| Formula | Symmetry | System | Method | Electron affinity [eV] |
|---|---|---|---|---|
| SiGe(100) | I-4m2 | 7.9 Å layer with hydrogen surface passivation | HSE06 | 3.14 |